DFT results

tetragonal Rb₂LiLaBi₂ (P4̄m2, No. 115) | r²SCAN | volume: 41.0 Å³/atom